Calculations on Ba2Pb3O8 (C2/m) (temperature: 300) with r²SCAN yield a lattice contribution to the c-axis thermal conductivity at 300 K from Boltzmann transport theory at the r2SCAN level of 5.44 W/m-K.
Calculations on beryllium silicate (Be2SiO4) (I-42d) (temperature: 300) with r²SCAN yield a lattice contribution to the c-axis thermal conductivity at 300 K from Boltzmann transport theory at the r2SCAN level of 84.32 W/m-K.
With r²SCAN, we obtain for BeSiP2 (Pca21) (temperature: 300) a lattice contribution to the c-axis thermal conductivity at 300 K from Boltzmann transport theory at the r2SCAN level of 82.02 W/m-K.
With r²SCAN, we obtain for gallium antimonate (GaSbO4) (P2_1/c) (temperature: 300) a lattice contribution to the c-axis thermal conductivity at 300 K from Boltzmann transport theory at the r2SCAN level of 21.23 W/m-K.
With r²SCAN, we obtain for Mg2Nb2O7 (C2/c) (temperature: 300) a lattice contribution to the c-axis thermal conductivity at 300 K from Boltzmann transport theory at the r2SCAN level of 6.53 W/m-K.
With r²SCAN+rVV10, we obtain for zirconium dibromide (ZrBr2) (P6_3/mmc) (temperature: 300) a lattice contribution to the c-axis thermal conductivity at 300 K from Boltzmann transport theory at the r2SCAN level of 1.50 W/m-K.
With r²SCAN+rVV10, we obtain for AgGaSiTe4 (I-4) (temperature: 300) a lattice contribution to the c-axis thermal conductivity at 300 K from Boltzmann transport theory at the r2SCAN level of 2.93 W/m-K.
With r²SCAN, we obtain for beryllium phosphorus nitride (BeP2N4) (R-3) (temperature: 300, grain: 20) a lattice contribution to the c-axis thermal conductivity at 300 K from Boltzmann transport theory at the r2SCAN level of 122.61 W/m-K.
Calculations on Ac2O3 (P-3m1) (temperature: 300) with r²SCAN yield a lattice contribution to the c-axis thermal conductivity at 300 K from Boltzmann transport theory at the r2SCAN level of 3.55 W/m-K.
With r²SCAN+rVV10, we obtain for NbTcS4 (Pm) (temperature: 300) a lattice contribution to the c-axis thermal conductivity at 300 K from Boltzmann transport theory at the r2SCAN level of 9.34 W/m-K.
With r²SCAN+rVV10, we obtain for CsTlGe2Te4 (P2_1/c) (temperature: 300) a lattice contribution to the c-axis thermal conductivity at 300 K from Boltzmann transport theory at the r2SCAN level of 0.45 W/m-K.
With r²SCAN, we obtain for GaAl4As5 (R3m) (temperature: 300) a lattice contribution to the c-axis thermal conductivity at 300 K from Boltzmann transport theory at the r2SCAN level of 33.16 W/m-K.